dicobalt hexacarbonyl tert-butylacetylene adsorbed on Si(111), with one H on each top Si atom, coverage 0.87 per nm², intact by HSE06-D3//r2SCAN+rVV10 (remark: not checked against measurements) => adsorption energy (negative if bound) -0.84 eV
the gas-phase dissociative electron attachment e⁻ + Cu(nacnac)(PH3) → Cu(PH3) + nacnac⁻, nacnac: N,N'-dimethyl-2,4-pentanediiminato by PBE0-D3(BJ)//ωB97X-D3(BJ) (remark: not checked against measurements) => thermodynamic threshold energy at 0 K 2.41 eV
SiHF$_{2}$(ads) → SiHF(ads) + F(ads) on tetragonal MoSi$_{2}$(110) (Mo/Si termination) by harmonic transition-state theory on rev-vdW-DF2 (remark: this method missed its lab check on barriers) => log10 of the forward rate constant in s⁻¹ at 200 °C 5.7, log10 of the forward rate constant in s⁻¹ at 300 °C 7.0, log10 of the forward rate constant in s⁻¹ at 400 °C 8.0, log10 k$_{b}$ (s⁻¹ per site, unit coverages) at 300 °C 9.6
a-InGaZnO$_{4}$ cooled at a rate of 270 × 10¹² K/s, O atom (bonded to 2 In and 2 Zn; to 3 In and 1 Zn without the defect; 3.96 Å from the defect) at an O vacancy holding two H (charge 0; as two H on metals; the missing O was bonded to 2 In and 1 Ga; nearest metals Ga at 1.8 Å, In at 2.3 Å, Zn at 2.8 Å, In at 2.9 Å and Zn at 3.5 Å) by LAK on r2SCAN geometries (remark: such values missed their lab check; a learned potential made the glass; includes a lasting rearrangement of the glass) => C_Q (e²qQ/h) of ¹⁷O -2.86 MHz
Sc-substituted wurtzite AlN (41.7% cation-site substitution), (0001) film, biaxial strain ε = +3%, one quasi-random cation arrangement in an Al$_{28}$Sc$_{20}$N$_{48}$ cell by r2SCAN+rVV10 => cell volume per cation 23.53 Å³, ratio of the c to the a lattice parameter 1.374, internal parameter u averaged over the cell 0.4315, in-plane film stress, averaged over the two in-plane directions (tensile > 0) 4.8 GPa
atomic O adsorbed on GaN(0001), with H on three in four of the top Ga atoms, coverage 0.95 per nm², reacted: OH (with H from the surface, on Ga) by RPBE-D3//r2SCAN+rVV10 (remark: not checked against measurements; the slab has an unscreened polarization field; other products may be lower) => reactive adsorption energy E$_{ads}$ vs. gas-phase adsorbate (more negative = stronger binding) -5.59 eV
substitutional N at the O site in a-InGaZnO with In:Ga:Zn = 1:3:2, at an O site with original Ga–O bond lengths of 1.87, 1.87 and 1.88 Å by r2SCAN (remark: a learned potential made the glass; not checked against measurements, and a related check on crystals missed; a single hole may be bound too weakly; one site in one model) => (+1/0) thermodynamic transition level below the conduction band edge 1.71 eV, (0/-1) thermodynamic transition level below the conduction band edge 0.73 eV, (+1/0) thermodynamic transition level above the valence band edge 0.06 eV, (0/-1) thermodynamic transition level above the valence band edge 1.04 eV
amorphous Ta2O5, reaction Ta-O + H2 → Ta-H + H-O of one molecule with one Ta-O bond, mean over 3 typical bonds by rev-vdW-DF2 on r2SCAN+rVV10 geometries (remark: the same calculation in r2SCAN+rVV10 missed its lab check on reaction energies; a learned potential made the glass; the search is unsure in glasses with a metal; reducing the cations instead may be far more favourable; at some sites the attacked bond doesn't fully break) => net reaction energy E$_{rxn}$ (reference: molecule in vacuum and empty glass matrix, negative values favorable) 1.31 eV
SiO$_{2}$(101) (α-cristobalite) with 4.9 F nm⁻², reaction Si* + F* + CH3COOH(g) → Si(CH3COO)* + HF(g) at a top Si atom (originally bonded to 3 O and 1 F), simulation cell with a 1.63 nm² cross-section parallel to the surface by r2SCAN+rVV10 (remark: not checked against measurements) => reaction energy of the ligand uptake step 0.49 eV
bare Ru(0001) slab, C atom (in C2H6Si; bonded to 3 H and Si, and to Ru of the surface) of the adsorbed product of the step SiMe3* → SiMe2* + Me* (earlier: SiMe3(NMe2) dissociates at its bond to NMe2), θ = 0.99 nm⁻² by RPBE ΔSCF on r2SCAN+rVV10 geometries (remark: its lab check passed, but had no case like this; the product may have lower forms) => C 1s BE (vs. E$_{F}$, one-point calibration to experiment) 283.70 eV
amorphous In-Ga oxide (In:Ga = 2:1), In atom (neighbours O at 2.05, 2.17, 2.19, 2.21 and 2.37 Å; H at 1.89 Å; nearest metal Ga at 3.11 Å; 1.89 Å from the defect) at an O vacancy holding two H (charge +2; as one H on metal and a hydroxyl; the missing O was bonded to 3 In and 1 Ga; nearest metals In at 2.1 Å, Ga at 2.1 Å, In at 2.4 Å, In at 2.6 Å and In at 3.3 Å) by HSE06 ΔSCF on r2SCAN geometries (remark: not checked against measurements; a learned potential made the glass; without the cell's charged background, about 0.2 eV higher per unit of positive charge) => ΔE$_{B}$(In 3d) with respect to the pristine-film In average 0.14 eV
Zr (single atom) / pristine free-standing graphene by r2SCAN+rVV10 (remark: not checked against measurements; assumes that the spin changes freely) => through-sheet diffusion barrier from where the atom lands 7.20 eV